When a free-standing 0.8 nm thick (0001) film of MoP (P-6m2) (5 atomic layers, both faces Mo-terminated, with 5.5 Cl atoms/nm² adsorbed in an ordered layer on the top face, 300 K, current along [11-20]) is calculated with PBEsol on rescaled r2SCAN geometries (remark: not checked against measurements; the adsorbed atoms are so close that they probably repel and overlap; for the clean film: functionals differ widely on its moments), the ballistic conductance ratio G/G_clean (same crystallographic direction) is 0.688.